Computed values

Task: estimate the ωB97M-V/SMD//B3LYP-D4 result for the Si(OSiH3)2(SiH3)-SiH3 + HF2⁻ reaction in water (Si-Si cleavage, cluster model of Si under native SiO_x) (with 3 extra explicit water molecules and 1 M etchant, via an associative route) (remark: this method missed its lab check).
Answer: Gibbs free energy of association of the separated reactants into the reactant complex at 25 °C 32.8 kJ mol⁻¹, relative Gibbs energy of TS1 (Si-F formation, 25 °C, separated reactants taken as zero) 39.1 kJ mol⁻¹, relative free energy ΔG of the adduct IM1 at 25 °C (separated reactants taken as zero) 33.7 kJ mol⁻¹, ΔG‡ of TS2 (Si–Si scission, 25 °C) measured from the separated reactants 56.6 kJ mol⁻¹, ΔG(IM2) relative to isolated reactants (bond cleaved, new group on central atom, T = 25 °C) 42.0 kJ mol⁻¹ and ΔG‡ of TS3 (step with 2 H transfers) with respect to the separated reactants at 25 °C 52.9 kJ mol⁻¹

Task: estimate the PBE0-D3(BJ)//ωB97X-D3(BJ) result for the gas-phase DEA reaction SiF2BrI + e⁻ → SiF2Br + I⁻ (remark: not checked against measurements).
Answer: reaction threshold energy from thermochemistry at 0 K 0.23 eV

Q: What does r2SCAN give for gallium-doped Hf0.5Zr0.5O2 in the polar Pca2_1 phase, Ga on 6.25% of cation sites with compensating V_O on 1.56% of O sites ((001) film, 0% biaxial strain, one Hf15Zr15Ga2O63 SQS, lowest-barrier unconstrained switching path found, 32 f.u.) (remark: not checked against measurements)?
A: The polarisation switching barrier is 26.5 meV per formula unit.

Q: What does CCSD(T)-corrected RPA+rSE//r2SCAN+rVV10 give for MoF6 adsorbed on α-cristobalite SiO2(101) with 2.4 OSiMe3 and 2.4 OH per nm² (coverage 0.61 per nm², intact) (remark: not checked against measurements; one of several forms of this termination)?
A: The binding energy to the surface (negative if bound) is -0.38 eV.

Task: estimate the HSE06 + Boltzmann transport with a constant relaxation time result for Y4C5 (Pbam, #55) (geometry optimized at the r²SCAN level, axis convention c < a < b) (remark: the same calculation in r2SCAN missed its lab check on Hall coefficients for a constant mean free path).
Answer: ordinary Hall effect (OHE) coefficient in a weak a-axis magnetic field at 295 K (negative for electrons) -3.89 ×10⁻¹⁰ m³/C, 295 K ordinary Hall coeff. (low field, B along b, − for electrons, + for holes) -3.66 ×10⁻¹⁰ m³/C, ordinary weak-field Hall coefficient at 295 K with the field along the c axis (negative for electron-like carriers) 11.4 ×10⁻¹⁰ m³/C and orientationally averaged weak-field ordinary Hall coefficient at 295 K 1.29 ×10⁻¹⁰ m³/C

Task: estimate the r2SCAN+rVV10 result for In-substituted wurtzite GaN (8.33% cation-site substitution) ((0001) film, 0% epitaxial strain, one Ga44In4N48 SQS supercell, single-domain state) (remark: this method missed its lab check).
Answer: effective piezoelectric coefficient d33,f of a clamped film along the film normal 2.21 pm/V

Task: estimate the r2SCAN result for the Σ9 (114)[1-10] symmetric tilt grain boundary in fluorite NiSi2 (remark: not checked against measurements; a lower structure may exist; may depend on the cell's size).
Answer: work of separation (W_sep) 2.42 J m-2

Q: What does r2SCAN+rVV10 give for the reaction [C6H5N]H* + MoCl5 → [C6H5N]MoCl4* + HCl at a full inhibitor layer of aniline (bound by aniline → C6H6N* + ½ H2; 2.6 per nm²) on Mo(110) (clean surface) (supercell area of 1.54 nm²) (remark: not checked against measurements)?
A: The transition-state level, with the zero of energy at the separated reactants is -0.56 eV, the ΔE, separated reactants → adsorbed products is -1.33 eV and the energy of the separated products relative to the separated reactants is -0.73 eV.

Q: What does HSE06 give for an Y interstitial in silicon-I (μ_tot(q = +3) = 0 μB, μ_tot(q = +2) = 1 μB)?
A: The configuration-coordinate difference ΔQ between the q = +3 and q = +2 equilibrium geometries is 0.79 amu^½ Å and the maximum displacement of any atom between the q = +3 and q = +2 geometries is 0.04 Å.

Task: estimate the B2GP-PLYP-D3(BJ)//ωB97X-D3(BJ) result for the gas-phase dissociation phenol → OPh + H (remark: not checked against measurements; spin-contaminated).
Answer: bond dissociation energy (BDE) at 0 K 3.77 eV

Task: estimate the r2SCAN on HSE06 geometries result for As substituting for O in monoclinic hafnium oxide (charge 0, spin 1/2, on the O site with 3 Hf at a mean 2.08 Å, about C1 symmetry, nucleus: As with 4 Hf at 2.46 to 2.79 Å and 3 O at 2.59 to 2.79 Å, part of the defect and with the most spin) (remark: this charge is never the stable one; the isotropic part lacks core polarization; in a test radical the isotropic part was over 25% off the all-electron value).
Answer: A_iso(⁷⁵As) 34.0 MHz and axial component T of the As-75 hyperfine tensor (A∥ = a_iso + 2T) 227 MHz

Q: What does ωB97M-V//ωB97X-D3(BJ) give for the gas-phase dissociation GaMe2(NEt2)⁻ → GaMe(NEt2)⁻ + CH3 (remark: not checked against measurements; the ion is at best metastable)?
A: The ΔE_diss(0 K) is 1.74 eV.

Task: estimate the r2SCAN-D4//ωB97X-D3(BJ) result for gaseous SiCpF (name: (cyclopentadienyl)fluorosilicon) (remark: not checked against measurements).
Answer: VIE 8.85 eV and ionization energy (adiabatic) 8.00 eV

Q: What does scalar-relativistic r2SCAN give for an isolated neutral Re–Pb atom pair (head-on impact, CM-frame energies, lowest electronic state obtained) (remark: not checked against measurements; lacks spin-orbit coupling, which matters here)?
A: The closest-approach distance at 1 eV is 2.072 Å, the closest-approach distance at 3 eV is 1.987 Å, the closest-approach distance at 10 eV is 1.814 Å, the closest-approach distance at 30 eV is 1.585 Å and the closest-approach distance at 100 eV is 1.296 Å.

Q: What does r2SCAN on r2SCAN+rVV10 geometries give for the Si_Hf point defect in Pca21-Hf0.5Zr0.5O2, located at the 90° domain wall (head-to-tail configuration, wall plane (011)) (a twin that exchanges b and c, by the operation (a,c,b), cations ordered in planes that alternate along a, charge 0, defect at (0, 0, 0) of the non-polar parent's cell, one defect per 75 Å² of wall) (remark: not checked against measurements; the wall slides freely from some places; the wall is held partway through a step, so it depends on the defects' spacing)?
A: The defect-to-DW binding energy (positive means attraction) is 0.602 eV.

Q: What does HSE06 on r2SCAN geometries give for an H atom (nearest O at 0.988 and 2.83 Å; its O has Ga at 1.93 Å (which has 4 O), Ga at 1.94 Å (4 O)) at an O vacancy holding two H (charge +1; as one H on metal and a hydroxyl; the missing O was bonded to 3 Ga; nearest metals Ga at 1.9 Å, Ga at 1.9 Å, Ga at 2.5 Å, Ga at 3.3 Å and Ga at 3.5 Å) in amorphous-phase Ga2O3 (remark: a learned potential made the glass; this form is never the stable one in HSE06)?
A: The local s spin magnetization inside the PAW sphere is -0.001 electrons.